First-principles data

crystal, space group, case, functional, remark, result
Co6Hf2ZrSi6, Fmmm, -, PBEsol, -, electronic DOS in a window of about ±0.4 eV centered on the Fermi energy 0.561 states/eV per atom
rhombohedral Sc2PbZrO6, R3, "neutral V_O center (site 1 of 2), vs. pure elements, 30 atoms/cell", MACE-MPA-0 (machine-learned potential), -, defect formation enthalpy ΔH_f 5.62 eV
IrPt2Sn4, R-3m, "(10-11) surface, 10.9 Å film", PET-OMat-S (machine-learned potential), -, E_surf 0.73 J m⁻²
tetragonal Mo4Rh5Zn, P4/mmm, "(110) surface, t_film = 7.7 Å", HSEsol, -, electronic DOS in a window of about ±0.2 eV centered on the Fermi energy 0.737 states/eV per atom
orthorhombic AuCu4Sn3, Pmm2, "Pt_Au center, 1 of 4 replaced", SOGGA, doubtful: it includes the strain energy of another functional's geometry, energy of substitution 0.25 eV
Rh8Ni, I4/mmm, "(110) surface, 16.9 Å film", PBEsol, -, electronic DOS in a window of about ±0.2 eV centered on the Fermi energy 1.628 states/eV per atom
tetragonal Nb2Fe, I4/mmm, -, r2SCAN, -, cell parameter a 3.131 Å; lattice parameter c 9.809 Å; mass density 8.345 g/cc; average nearest-neighbor distance 2.692 Å; minimum nearest-neighbour distance 2.692 Å
tetragonal WCo2Al, P4/mmm, -, EAM (force field), -, min. optical phonon freq. at Γ (imag. as negative) 158.8 cm-1
monoclinic NbW3Se6Te2, Pm, "Ta_W center (site 1 of 3), 1 of 6 replaced", r²SCAN+rVV10, -, energy of substitution -0.96 eV
tetragonal Pb4SnSSe4, I4/m, "(100) surface, t_film = 19.1 Å", revTPSS, -, EA 3.73 eV
trigonal Sn4PtS10, P-3m1, "neutral V_S center (site 4 of 5), vs. pure elements, 45 atoms/cell", HSE06+D3(BJ), doubtful: it includes the strain energy of another functional's geometry, defect formation enthalpy ΔH_f 2.13 eV
rhombohedral MgSn4Te5, R-3m, "(11-20) surface, t_film = 4.4 Å", r2SCAN, -, EA 3.63 eV
monoclinic Sc5TiAs6, C2/m, "neutral V_As center (site 1 of 2), supercell of 36 atoms", HSE06, -, electronic DOS in a window of about ±0.4 eV centered on the Fermi energy 0.272 states/eV per atom
Mg2ZnO3, -, "(001) film, about 13 Å thick ({100} on the underlying cubic axes), with Cd for the outermost Zn", HLE17, -, E_vac − E_VBM 4.34 eV
monoclinic V6Pd3Ni2Ag, C2/m, -, MACE-MPA-0 (machine-learned potential), -, bulk modulus B_0 185 GPa
Mg2Cd3Se2Te3, Imm2, "(010) surface, 4.5 Å film", r²SCAN+rVV10, -, EA 3.53 eV
tetragonal LuPd2Si2, I4/mmm, "neutral V_Pd center, vs. pure elements, 25 atoms/cell", OFR2, doubtful: it includes the strain energy of another functional's geometry, defect formation enthalpy ΔH_f 1.84 eV
monoclinic Ni7PtAl4, Pm, -, PBEsol, -, V/N 11.7 Å³ per atom
monoclinic Hf2Ta2Se7Te, Pm, "Cl_Se center (site 5 of 7), 1 of 14 replaced", rev-vdW-DF2, doubtful: it includes the strain energy of another functional's geometry, energy of substitution -0.66 eV
tetragonal YScAs, P4/nmm, "(101) surface, t_film = 14.4 Å", r2SCAN, -, electronic DOS in a window of about ±0.2 eV centered on the Fermi energy 1.021 states/eV per atom
tetragonal hafnium germanate (HfGeO4), P4/nbm, -, HSE06, -, calculated energy gap 5.89 eV
trigonal Mg2CdHgSe4, P3m1, "(11-20) surface, t_film = 10.7 Å", PBEsol, -, E_surf 0.34 J m⁻²
trigonal Sr3Cu4As4, P-3m1, "La_Sr center (site 2 of 2), 1 of 9 replaced", PBEsol, -, electronic DOS in a window of about ±0.4 eV centered on the Fermi energy 0.351 states/eV per atom
tetragonal Ir5Sn7, I4mm, "Co_Ir center (9-fold site), 1 of 15 replaced", r²SCAN+rVV10, -, electronic DOS in a window of about ±0.4 eV centered on the Fermi energy 0.351 states/eV per atom